Calculated properties

rock-salt KH
functional: DFT (PBEsol)
shear modulus (Hill average): 11.41 GPa
Young's modulus (Hill average): 27.41 GPa
elastic constant C11: 33.63 GPa
elastic constant C12: 6.12 GPa
elastic constant C44: 10.06 GPa

pyrite FeS2 (space group Pa-3, no. 205)
functional: GW (G0W0 from PBE)
remark: doubtful: the step to a band edge, which was taken from another method's bands, may not hold here
computed band gap: 0.00 eV

NaCl, under biaxial strain of +1.5% in the (001) plane, other dimensions fixed
functional: DFT-LDA
lowest optical phonon at the zone centre (negative if imaginary): 173.6 cm⁻¹

AlBAs2 (space group P-4m2, no. 115)
functional: GW (G0W0 from PBE)
computed band gap: 1.24 eV